Q: What does ωB97M-V//ωB97X-D3(BJ) give for gaseous SnMe3Ph (name: trimethyl(phenyl)tin) (remark: the ion is at best metastable)?
A: The root-mean-square (RMS) radius of the orbital occupied by the extra electron in the geometry-optimized anion is 2.6 angstrom.

Task: estimate the r²SCAN result for HfNi3 (space group P63/mmc) (r2SCAN structure).
Answer: product of bulk resistivity and electron mean free path for current along a, with constant mean free path 53.5 ×10⁻¹⁶ Ω m², product of bulk resistivity and electron mean free path for current along c, with constant mean free path 20.4 ×10⁻¹⁶ Ω m² and constant-mean-free-path ρλ (harmonic mean over the three principal axes) 34.7 ×10⁻¹⁶ Ω m²

Task: estimate the LAK on r²SCAN geometries result for an In atom (bonded to 5 O; 2.99 Å from the defect) at interstitial H (charge +1; as a hydroxyl; nearest metals Ga at 2.3 Å, Zn at 2.6 Å, In at 2.8 Å, In at 2.9 Å and In at 3.0 Å) in non-crystalline InGaZnO4 (remark: such values missed their lab check, which had only other elements; a learned potential made the glass; includes a lasting rearrangement of the glass).
Answer: quadrupole coupling constant C_Q of ¹¹⁵In 231 MHz

Task: estimate the r²SCAN+rVV10 result for a single Ru adatom at a square-microfaceted A step of Ru(0001) whose edge has Cu in every third site (remark: the slab's magnetism may be an artefact; the added element's arrangement is assumed).
Answer: energy at the lower step edge relative to the terrace -1.076 eV